MgMnPt2 (P4/mmm, tetragonal) by PBEsol+DMFT (remark: not the ground state) -> maximum PM-phase persistent d-shell moment 3.917 μB, largest instantaneous d-shell moment m_inst 4.012 μB
L12 Ni3Ge (Pm-3m, cubic) by PBEsol+DMFT -> maximum PM-phase persistent d-shell moment 0.079 μB, largest instantaneous d-shell moment m_inst 1.004 μB, quasiparticle mass enhancement 1.555
MnCo3Ga2 (P-3m1, trigonal), neutral Co-site vacancy (V_Co) (next to 4 Ga and 4 Mn), periodic cell with 36 atoms by PBEsol+DMFT -> maximum PM-phase persistent d-shell moment 3.460 μB, largest instantaneous d-shell moment m_inst 3.636 μB
ε-Fe5Al8, Ga at the Al position (Ga_Al) (12-fold site), 1 in every 16 substituted by PBEsol+DMFT -> maximum PM-phase persistent d-shell moment 1.429 μB, largest instantaneous d-shell moment m_inst 2.105 μB
VFeIrRh (I-4m2), Al substituting for Fe, 1 in 8 by PBEsol+DMFT -> maximum PM-phase persistent d-shell moment 1.732 μB, largest instantaneous d-shell moment m_inst 2.352 μB
Mn3Ga2Al (Cmmm, orthorhombic), (100) slab, 5.7 Å slab by PBEsol+DMFT -> maximum PM-phase persistent d-shell moment 3.482 μB, largest instantaneous d-shell moment m_inst 3.630 μB
Mn5Ga6 (Immm, orthorhombic), (001) slab, 11.8 Å slab by PBEsol+DMFT -> maximum PM-phase persistent d-shell moment 3.556 μB, largest instantaneous d-shell moment m_inst 3.688 μB
NiTa2O6 (P42/mnm), Mg substituting for Ni, 1 in 4 by PBEsol+DMFT -> maximum PM-phase persistent d-shell moment 1.859 μB, largest instantaneous d-shell moment m_inst 1.901 μB